DFT results

Formula & Space group & System & Theory & Result \\
\hline
Sc3RuCoAl3Ga & Pm & Pm order with 33% unlike pairs & r²SCAN & density ρ 4.917 g/cm3; average nearest-neighbor distance 2.594 Å; length of lattice vector a 7.359 Å; b 6.394 Å; lattice constant c 7.368 Å; conventional unit cell angle β 119.8 ° \\
TiPtNiGa & F-43m & - & r²SCAN & density ρ 11.05 g/cm3; average nearest-neighbor distance 2.627 Å; length of lattice vector a 6.066 Å; ⟨d$_{NN}$⟩ (Pt site, 8-fold coordination) 2.627 Å \\
Ti$_3$Ru$_4$Zn & R$\bar{3}$m, No. 166 & - & GGA-PBEsol & density ρ 9.196 g/cm3; average nearest-neighbor distance 2.571 Å; length of lattice vector a 4.294 Å; lattice constant c 20.81 Å; mean first-shell distance at the Ti site 2.752 Å \\
ReW$_3$S$_7$Te & P3m1, No. 156 & - & r²SCAN+D3(BJ) & density ρ 8.010 g/cm3; average nearest-neighbor distance 2.429 Å; length of lattice vector a 3.231 Å; lattice constant c 24.99 Å; ⟨d$_{NN}$⟩ (Re site, 6-fold coordination) 2.380 Å \\
Hf$_3$VNi$_4$ & P4/mmm, No. 123 & - & GGA-PBEsol & density ρ 11.73 g/cm3; average nearest-neighbor distance 2.642 Å; length of lattice vector a 3.119 Å; lattice constant c 11.94 Å; mean first-shell distance at the Ni site 2.659 Å \\
Hf$_3$Rh$_2$CoAl$_3$ & P$\bar{6}$2m, No. 189 & - & r²SCAN & density ρ 10.03 g/cm3; average nearest-neighbor distance 2.590 Å; length of lattice vector a 6.926 Å; lattice constant c 3.512 Å; ⟨d$_{NN}$⟩ (Co site, 6-fold coordination) 2.431 Å \\
C10H4P2S2 & P21/c & - & r²SCAN+D3(BJ) & density ρ 1.978 g/cm3; average nearest-neighbor distance 1.343 Å; length of lattice vector a 3.022 Å; b 9.353 Å; lattice constant c 14.91 Å; conventional unit cell angle β 94.69 ° \\
Nb$_3$Ru$_5$Ir$_4$ & Pmmm, No. 47 & - & r²SCAN & density ρ 14.68 g/cm3; average nearest-neighbor distance 2.738 Å; length of lattice vector a 3.884 Å; b 3.887 Å; lattice constant c 11.63 Å; ⟨d$_{NN}$⟩ (Ir site, 12-fold coordination) 2.747 Å \\
Zn2TeSe & P-4m2 & - & HSE06 & density ρ 5.387 g/cm3; average nearest-neighbor distance 2.551 Å; length of lattice vector a 4.200 Å; lattice constant c 11.79 Å; ⟨d$_{NN}$⟩ (Te site, 4-fold coordination) 2.632 Å \\
BaLaFeRuO$_6$ & P$\bar{4}$2$_1$m, No. 113 & - & r²SCAN & density ρ 7.035 g/cm3; average nearest-neighbor distance 2.116 Å; length of lattice vector a 5.536 Å; lattice constant c 8.151 Å \\
Ni$_2$AuCuSn$_4$ & P$\bar{3}$m1, No. 164 & - & r²SCAN & density ρ 9.511 g/cm3; average nearest-neighbor distance 2.583 Å; length of lattice vector a 4.068 Å; lattice constant c 10.39 Å; ⟨d$_{NN}$⟩ (Ni site, 8-fold coordination) 2.609 Å \\
Sr2MgTe3 & P-3m1 & P-3m1 order with 17% unlike pairs & HSE06 & density ρ 4.819 g/cm3; average nearest-neighbor distance 3.197 Å; length of lattice vector a 4.543 Å; lattice constant c 22.46 Å \\
LaPdPb$_2$ & Cmcm, No. 63 & - & r²SCAN & density ρ 9.975 g/cm3; average nearest-neighbor distance 2.890 Å; length of lattice vector a 4.592 Å; b 19.75 Å; lattice constant c 4.844 Å; mean first-shell distance at the Pb site 2.805 Å \\
Mg$_3$PbSe$_2$Te$_2$ & Fmm2, No. 42 & - & r²SCAN & density ρ 4.433 g/cm3; average nearest-neighbor distance 2.682 Å; length of lattice vector a 8.777 Å; b 9.708 Å; lattice constant c 12.19 Å; ⟨d$_{NN}$⟩ (Mg site, 6-fold coordination) 3.211 Å \\
Sc3MoCo4 & P4/mmm & - & r²SCAN & density ρ 6.449 g/cm3; average nearest-neighbor distance 2.651 Å; length of lattice vector a 3.096 Å; lattice constant c 12.53 Å; ⟨d$_{NN}$⟩ (Mo site, 8-fold coordination) 2.590 Å \\
W2TiMoSe8 & P3m1 & - & r²SCAN+rVV10 & density ρ 7.499 g/cm3; average nearest-neighbor distance 2.539 Å; length of lattice vector a 3.347 Å; lattice constant c 26.10 Å; ⟨d$_{NN}$⟩ (Se site, 3-fold coordination) 2.539 Å \\